Computed values

Crystal & Space group & Case & Theory & Remark & ²⁹Si HFC Axx (principal value of smallest magnitude) [MHz] & Intermediate-magnitude principal value of the ²⁹Si hyperfine tensor [MHz] & Largest-magnitude principal value of the ²⁹Si hyperfine tensor [MHz] \\
\hline
diamond cubic Si & - & Ge_Si-H_i complex, charge 0, spin 1/2, about C3v symmetry, nucleus: Si with 4 Si at 2.34 to 2.36 Å, 8.15 Å from the atom with the most spin, mean of 3 alike & HSE06 & this charge is never the stable one; probably depends on the cell's size; the isotropic part lacks core polarization & -22.8 & -23.3 & -25.2 \\
4H-SiC & P63mc & interstitial C, 4H polytype, charge +1, spin 1/2, about C1 symmetry, nucleus: Si with 4 C at 1.83 to 1.88 Å, 2.58 Å from the atom with the most spin, mean of 2 alike & HSE06 & the isotropic part lacks core polarization & -59.6 & -60.4 & -80.0 \\